compound	space group	system	theory	remark	result
Zr8CN2	C2/m	-	MS-B86bl	-	density of states within about 0.4 eV of the Fermi energy 0.651 states/eV per atom
Co<sub>2</sub>ZrMg	Fm-3m	neutral magnesium-on-zirconium antisite, 32-atom simulation cell	DFT-PBEsol	-	density of states within about 0.4 eV of the Fermi energy 0.624 states/eV per atom
Nb<sub>7</sub>HfC<sub>6</sub>Si<sub>2</sub>	P3m1	-	DFT-PBEsol	-	density of states within about 0.4 eV of the Fermi energy 0.397 states/eV per atom
Cr3Si-type RhNb<sub>3</sub>	-	substitutional magnesium impurity at the niobium site, 1 in every 24 substituted	BEEF-vdW	-	density of states within about 0.4 eV of the Fermi energy 0.884 states/eV per atom
Mg5In6Al	Immm	neutral Al-on-Mg antisite (site 3 of 3), 36-atom cell	DFT-PBEsol	-	density of states within about 0.4 eV of the Fermi energy 0.403 states/eV per atom
AlPd<sub>4</sub>La	Cmmm	-	DFT-PBEsol	-	density of states within about 0.4 eV of the Fermi energy 0.357 states/eV per atom
PtRh<sub>2</sub>	P-3m1	substitutional iridium impurity at the platinum site, 1 in every 9 substituted	DFT-PBEsol	-	density of states within about 0.4 eV of the Fermi energy 1.484 states/eV per atom
tetragonal Nb<sub>4</sub>N<sub>3</sub>	-	substitutional cadmium impurity at the niobium site (5-fold site), 1 in every 20 substituted	hybrid DFT (HSE06)	-	density of states within about 0.4 eV of the Fermi energy 0.309 states/eV per atom
LaIrAl6	P4/mmm	-	r²SCAN+SOC	-	density of states within about 0.4 eV of the Fermi energy 0.314 states/eV per atom
AuZr<sub>4</sub>As	P4/mcc	-	GAM	-	density of states within about 0.4 eV of the Fermi energy 0.835 states/eV per atom
RhYBC	P4/nmm	substitutional silicon impurity at the carbon site, 1 in every 8 substituted	TM	-	density of states within about 0.4 eV of the Fermi energy 0.334 states/eV per atom
Mg3Y4Ga	P4/mmm	-	hybrid DFT (HSE06)	-	density of states within about 0.4 eV of the Fermi energy 0.677 states/eV per atom
Sn<sub>2</sub>Cu	Fm-3m	substitutional antimony impurity at the tin site, 1 in every 16 substituted	DFT-PBEsol	doubtful	density of states within about 0.4 eV of the Fermi energy 0.473 states/eV per atom
AgAu<sub>3</sub>La<sub>2</sub>Si<sub>4</sub>	P-4m2	-	DFT-PBEsol	-	density of states within about 0.4 eV of the Fermi energy 0.326 states/eV per atom
Pd<sub>4</sub>Mo	R-3m	neutral palladium-site vacancy (next to 12 Pd), 35-atom simulation cell	DFT-PBEsol	-	density of states within about 0.4 eV of the Fermi energy 1.143 states/eV per atom
Mg<sub>4</sub>SrBa<sub>3</sub>	P4/mmm	neutral magnesium-site vacancy (14-fold site), 32-atom simulation cell	DFT (r2SCAN)	-	density of states within about 0.4 eV of the Fermi energy 0.961 states/eV per atom
Pd<sub>2</sub>GdSiGe	Cmcm	-	HISS	-	density of states within about 0.4 eV of the Fermi energy 0.342 states/eV per atom; spin polarization near the Fermi level -5.25 %; highest spin magnetic moment among all atomic sites 7.117 Bohr magnetons; mixing energy relative to GdPd<sub>2</sub>Si<sub>2</sub> and GdPd<sub>2</sub>Ge<sub>2</sub> in the I4/mmm structure -4.983 meV/atom
TaNbSn4	I422	-	hybrid DFT (HSE06)	-	density of states within about 0.4 eV of the Fermi energy 0.448 states/eV per atom; mixing energy relative to TaSn<sub>2</sub> and NbSn<sub>2</sub> in the I4/mcm structure -1.897 meV/atom
NiIr<sub>4</sub>	C2/m	-	SG4	-	density of states within about 0.4 eV of the Fermi energy 1.164 states/eV per atom
Pt3Sn2	Pnma	-	N12	-	density of states within about 0.4 eV of the Fermi energy 0.390 states/eV per atom
WSrO<sub>3</sub>	Imma	-	DFT (r2SCAN)	doubtful	density of states within about 0.4 eV of the Fermi energy 0.335 states/eV per atom
rhombohedral Sb	R-3m	Ni substituting for Sb, 1 in 32	DFT-PBEsol	-	density of states within about 0.4 eV of the Fermi energy 0.401 states/eV per atom
RuMoHf<sub>2</sub>	P4/mmm	substitutional manganese impurity at the ruthenium site, 1 in every 8 substituted	r²SCAN+rVV10	-	density of states within about 0.4 eV of the Fermi energy 0.890 states/eV per atom
Ti<sub>3</sub>MgC	Pm-3m	-	r²SCAN+SOC	-	density of states within about 0.4 eV of the Fermi energy 0.573 states/eV per atom
L12 Cu<sub>3</sub>Pd	Pm-3m	substitutional molybdenum impurity at the palladium site, 1 in every 8 substituted	MS-B86bl	-	density of states within about 0.4 eV of the Fermi energy 0.511 states/eV per atom
ZrHfCN	I-4m2	substitutional phosphorus impurity at the carbon site, 1 in every 8 substituted	DFT-PBEsol	-	density of states within about 0.4 eV of the Fermi energy 0.254 states/eV per atom
Cu<sub>2</sub>Pd<sub>7</sub>Ni	Amm2	-	DFT-PBEsol	-	density of states within about 0.4 eV of the Fermi energy 1.290 states/eV per atom; spin polarization near the Fermi level -24.77 %; modulus of rigidity (Hill average) 61.53 GPa; polycrystalline Young's modulus (Hill) 167.1 GPa; highest phonon frequency at q = 0 for the cell used in the calculation 236.7 cm-1; highest spin magnetic moment among all atomic sites 0.881 Bohr magnetons
Ag4CuIn3	P3m1	neutral Cu vacancy, 32-atom cell	hybrid DFT (HSE06)	doubtful	density of states within about 0.4 eV of the Fermi energy 0.253 states/eV per atom
Ba6Ag5Ga	C2/m	-	r²SCAN+SOC	-	density of states within about 0.4 eV of the Fermi energy 0.760 states/eV per atom
ZrHf<sub>2</sub>C<sub>3</sub>	P-3m1	substitutional niobium impurity at the zirconium site, doped with 25% niobium	DFT (r2SCAN)	-	density of states within about 0.4 eV of the Fermi energy 0.166 states/eV per atom
Zr6GaO	R-3	-	DFT-PBEsol	-	density of states within about 0.4 eV of the Fermi energy 0.902 states/eV per atom
Cu<sub>3</sub>Ni	R-3m	-	WC	-	density of states within about 0.4 eV of the Fermi energy 0.708 states/eV per atom